{"formula": "Al0.375Ga0.625As0.3125Sb0.6875/GaSb interface, strained to In0.875Ga0.125As (001)", "xc": "HSE06 + SOC", "VBO (Al0.375Ga0.625As0.3125Sb0.6875 relative to GaSb) [eV]": -0.332, "calculated energy gap of GaSb [eV]": 0.656}
{"formula": "Si0.09375Ge0.90625/Hg0.125Zn0.125Mg0.75S interface, strained to GaAs (110)", "xc": "HSE06 + SOC", "VBO (Si0.09375Ge0.90625 relative to Hg0.125Zn0.125Mg0.75S) [eV]": 2.51, "calculated energy gap of Si0.09375Ge0.90625 [eV]": 0.745, "calculated energy gap of Hg0.125Zn0.125Mg0.75S [eV]": 3.32}
{"formula": "Cd0.125Zn0.875O/Mg0.1875Zn0.8125O on ZnO(10−10)", "xc": "HSE06 + SOC", "remark": "this method failed a lab check: barrier for holes", "VBO (Cd0.125Zn0.875O relative to Mg0.1875Zn0.8125O) [eV]": 0.203}
{"formula": "β-Al0.25Ga1.75O3/β-Ga2O3 on β-AlGaO3(−201)", "xc": "a dielectric-dependent hybrid + SOC", "remark": "this method failed a lab check: barrier for holes", "VBO (β-Al0.25Ga1.75O3 relative to β-Ga2O3) [eV]": -0.0377}